Within AM05, Zn2Ge2SbP3 (space group C2) (remark: doubtful: it includes the strain energy of another functional's geometry) is found to have an enthalpy of formation of -0.11 eV atom⁻¹.